With DFT (r2SCAN), we obtain for orthorhombic Sr4Cu3NiGe2Si2 (Fmm2) (remark: doubtful: the cell and its end members may not have kept one structure) a mixing energy relative to Sr2Ni2GeSi and Sr2Cu2GeSi in the P4mm structure of 17.46 meV atom⁻¹.